r2SCAN+rVV10 gives Pb_Ga (next to 1 In, 2 S and 1 Se) in a sheet of In₃Ga₃SSe₅ (on 1 of 9 sublattice sites) (remark: doubtful: it includes the strain energy of another functional's geometry) an energy of substitution of 1.5 eV.
r2SCAN gives the (10-10) surface of Ru5Ni (R32) (8.0 Å film) an E_vac − E_F of 4.5 eV.
PBEsol predicts that ZrGe₂N₄ (Cc) has a compression modulus of 155 GPa.
PET-MAD-S 1.6 (machine-learned potential) gives Sr substituting for Ba (14-fold site) in Ba2Mg3Si4 (P-1) (1 in 8) an energy of substitution of 0.1 eV.
HSE06 gives neutral V_Al in ordered W₂.₅Mo₀.₅Al (P4̄m2) (32-atom host supercell) an electronic DOS in a window of about ±0.4 eV centered on the Fermi energy of 0.292 states/eV per atom.
PBEsol predicts that the (0001) surface of Rh2Au3Zn4 (P-3m1) (8.2 Å film) has an E_vac − E_F of 4.8 eV.
HSE06 gives Fe substituting for Cu in Cu2Al3 (P-3m1) (1 in 12) an electronic DOS in a window of about ±0.4 eV centered on the Fermi energy of 0.200 states/eV per atom.
HSE06 gives neutral V_Sb in potassium gold antimonide (K₂AuSb) (Cmcm) (32-atom host supercell) a theoretical largest E_g near the Fermi energy of 0.937 eV, a theoretical ε(lowest unoccupied) − ε(highest occupied) of 0.000 eV, a total magnetic moment per cell of 1 μ_B and a maximum local spin moment of 0.037 μ_B.
SCAN+rVV10 predicts that Se substituting for Cu in chalcopyrite CuInS2 (I-42d) (1 in 8) (remark: doubtful: it includes the strain energy of another functional's geometry) has an energy of substitution of 2.4 eV.
PBEsol gives a neutral Mg vacancy in MgAgSn (I4/mmm) (30-atom cell) an electronic DOS in a window of about ±0.4 eV centered on the Fermi energy of 0.374 states/eV per atom.
r2SCAN predicts that Pb substituting for Ta (next to 13 Mn and 3 Ta) in TaMn3 (P3m1) (1 in 9) (remark: not the ground state) has an electronic DOS in a window of about ±0.4 eV centered on the Fermi energy of 0.901 states/eV per atom, a spin polarization P close to the Fermi level of 35.05 %, a total magnetic moment per cell of 36.08 μ_B and a maximum local spin moment of 3.495 μ_B.
r2SCAN predicts that the (110) surface of MgSc2Co (P4/mmm) (6.6 Å film) (remark: doubtful: it includes the strain energy of another functional's geometry) has a surface formation energy of 1.3 J/m2.
PBEsol+DMFT predicts that titanium carbide (Ti₂C) (I4₁/amd) has a maximum dynamically screened moment of a d shell in the paramagnetic state of 0.059 μ_B and a largest unscreened (instantaneous) d-shell local moment of 1.565 μ_B.
HSE06 predicts that As substituting for N (6-fold site) in YZn3N3 (P63/mmc) (1 in 18) has a cell parameter a of 3.438 Å, a lattice parameter c of 17.45 Å, an average distance from the dopant site to its 6 nearest neighbors of 2.563 Å and an atomic volume change ΔΩ/Ω_0 of 3.244 %.
PBEsol predicts that Zr5Ti2N7 (R-3m) has a compression modulus of 273 GPa.
PBEsol gives Ag₂HgSnS₃Te (Cm) (remark: without LO-TO splitting) a top zone-centre optical mode of 321 cm-1.